With r²SCAN+rVV10 with HSE06 band edges, we obtain for Ibam Ba2ZnAs2(010) on F-43m AlAs(110) a barrier height for holes going from Ba2ZnAs2 to AlAs of 1.05 eV and a barrier height for electrons going from AlAs to Ba2ZnAs2 of 0.182 eV.
Calculations on a film of rhombohedral CsICl2 (10-11) on tetragonal SnO2 (100) with r²SCAN+rVV10 with HSE06 band edges yield a barrier height for holes going from CsICl2 to SnO2 of 1.92 eV and a barrier height for electrons going from SnO2 to CsICl2 of 2.27 eV.
With r²SCAN+rVV10 with HSE06 band edges, we obtain for P4/nmm PrOCl(001) on P4mm BaTiO3(100) (remark: 4f levels left out) a barrier height for holes going from PrOCl to BaTiO3 of -1.38 eV and a barrier height for electrons going from BaTiO3 to PrOCl of 1.22 eV.
With r²SCAN+rVV10 with HSE06 band edges, we obtain for a film of cubic BaF2 (110) on olivine-type BeAl2O4 (010) a barrier height for holes going from BaF2 to BeAl2O4 of -0.957 eV and a barrier height for electrons going from BeAl2O4 to BaF2 of -0.529 eV.
With r²SCAN+rVV10 with HSE06 band edges, we obtain for a film of hexagonal ZnS (10-10) [4H polytype] on tetragonal SrS2 (100) a barrier height for holes going from ZnS to SrS2 of -1.37 eV and a barrier height for electrons going from SrS2 to ZnS of -0.307 eV.
With r²SCAN+rVV10 with HSE06 band edges, we obtain for a film of cubic ZnGa2O4 (100) on rock-salt MgO (100) a barrier height for holes going from ZnGa2O4 to MgO of -1.95 eV and a barrier height for electrons going from MgO to ZnGa2O4 of -4.23 eV.
Calculations on a film of cubic ZnSe (110) on tetragonal LaOF (100) with r²SCAN+rVV10 with HSE06 band edges yield a barrier height for holes going from ZnSe to LaOF of 2.09 eV and a barrier height for electrons going from LaOF to ZnSe of -1.96 eV.
With r²SCAN+rVV10 with HSE06 band edges, we obtain for a film of hexagonal MoTe2 (0001) on cubic K2Se (111) a barrier height for holes going from MoTe2 to K2Se of -0.427 eV and a barrier height for electrons going from K2Se to MoTe2 of -2.18 eV.